inverse perovskite TlCa3N by GGA-PBEsol => bulk modulus 53 GPa